At the GGA-PBE level, WGeSi (I4mm) shows a Debye characteristic temperature from elastic data of 509.7 K.

According to GGA-PBEsol, the CoAg(11-20) surface (P-6m2) (film thickness 8.0 Å) has a surface energy σ of 1.20 J/m².

According to HSE03, indium arsenide has a theoretical widest band gap in the vicinity of the Fermi level of 0.288 eV and a theoretical occupied-unoccupied gap of 0.288 eV. In experiments on InAs (F-43m), the band gap is 0.36 eV (zinc blende).

At the Stillinger-Weber (force field) level, Cd3HgTe3S (Cm) shows a shear modulus (VRH average) of 21.03 GPa, an E_Hill of 54.82 GPa, a Γ-point frequency of the computational cell's topmost phonon branch of 336.0 cm-1, an E_mix (ref. Cd3HgTe4 and Cd3HgS4, both Cm) of 29.06 meV/atom, a VRH Poisson's ratio of 0.303 and a v_L (polycrystal) of 3.444 km s⁻¹.

According to MACE-MPA-0 (machine-learned potential), NaPd2O3 (R-3m) has a shear modulus (VRH average) of 14.74 GPa, an E_Hill of 40.23 GPa, an elastic constant C11 of 109.3 GPa, an elastic constant C12 of 48.01 GPa, an elastic constant C13 of 21.45 GPa and an elastic constant C33 of 67.66 GPa.

According to GGA-PBE, the CrAu4(1 1 0) surface (I4/m) (film thickness 13.8 Å) (remark: doubtful: differences from other cells or methods may come from unequal k-meshes, smearings or other settings) has a maximum spin magnetic moment on a single atom of 3.592 μB.

According to r²SCAN, the Ga5P2As3(11-20) surface (R3m) (film thickness 6.0 Å) (remark: doubtful: it includes the strain energy of another functional's geometry) has a surface energy σ of 0.82 J/m².

According to GGA-PBEsol, a neutral vacant niobium site (VNb) in TaNbO5 (Pmm2) (supercell of 28 atoms) (remark: doubtful: the moment doesn't fit the electron count, so bands are partly filled on this k-mesh) has a theoretical widest band gap in the vicinity of the Fermi level of 1.029 eV and a theoretical occupied-unoccupied gap of 0.000 eV.

At the DFT-LDA level, δ-MoN (P63mc) shows an a of 5.652 Å and a c lattice constant of 5.589 Å. In the lab, it shows a = 5.725, c = 5.608 Å (hexagonal, N superlattice).

At the DFT-LDA level, a 2D sheet of In3GaSe4 (P21/m) (1 ML) (remark: doubtful) shows an E_vac − E_VBM of 6.01 eV.

At the DFT-LDA level, the ZnSb2(0 0 1) surface (Pa-3) (film thickness 9.8 Å) shows an average nearest-neighbor distance of 2.645 Å, a film thickness (nucleus to nucleus) of 7.664 Å and a minimum distance between any two atoms of 2.613 Å.

According to GGA-PBE, a neutral Li interstitial in AlGa3Sb4 (P-43m) (32-atom cell, from the pure elements) (remark: doubtful) has a ΔE_f of -0.05 eV.

According to rev-vdW-DF2, a 2D sheet of HfSeTe (P3m1) (2-layer slab) has a cleavage energy of 0.37 J/m².

According to DFT-LDA, a 2D sheet of CuSnO2 (P4mm) (2-layer slab) has a cleavage energy of 0.51 J/m².

At the RPBE+D3 level, a neutral indium-on-aluminum antisite defect (InAl) (site 1 of 2) in InAl2GaS6 (R3) (30-atom cell, chemical potentials of the pure elements) (remark: doubtful: it includes the strain energy of another functional's geometry) shows a ΔE_f of 1.73 eV.

At the GGA-PBEsol level, Hf6Al2CN (C2/m) shows an electronic DOS in a window of about ±0.4 eV centered on the Fermi energy of 0.531 states/eV per atom, a shear modulus (VRH average) of 103.6 GPa, an E_Hill of 254.2 GPa, a Γ-point frequency of the computational cell's topmost phonon branch of 614.1 cm-1, an E_mix (ref. Hf3AlN and Hf3AlC, both Cmcm) of -0.953 meV/atom and a VRH Poisson's ratio of 0.227.

According to MACE-MPA-0 (machine-learned potential), the L12 TiNi3(1 1 1) surface (film thickness 6.2 Å) has a surface energy σ of 1.91 J/m².

At the r²SCAN level, SrEuSi2Ge2 (Imm2) (remark: doubtful) shows an electronic DOS in a window of about ±0.4 eV centered on the Fermi energy of 0.953 states/eV per atom.

According to GGA-PBE, TiWGe2Si2 (F222) (remark: doubtful: it includes the strain energy of another functional's geometry) has a heat of formation of -0.23 eV/atom.

According to PET-OMat-S (machine-learned potential), InGaAl2N4 (Pm) has an atomic volume of 12.1 Å³ per atom.

At the PBE0 level, the (110) surface of Cd2V2O7 (C2/m) (16.6 Å film) shows an E_vac − E_VBM of 8.57 eV.

At the GGA-PBEsol level, the ZrTiC2(0 1 0) surface (Pmmn) (film thickness 6.8 Å) shows a surface energy σ of 1.76 J/m².

At the r²SCAN level, O substituting for F in α-quartz BeF2 (P3121) (5.56% O) shows a total spin moment m_s of the cell of 1 μB and a maximum spin magnetic moment on a single atom of 0.747 μB.

According to GGA-PBEsol, the cupric oxide(1 0 1) surface (P42/mmc) (film thickness 10.1 Å) has an average nearest-neighbor distance of 1.874 Å, a film thickness (nucleus to nucleus) of 8.582 Å and a minimum distance between any two atoms of 1.822 Å.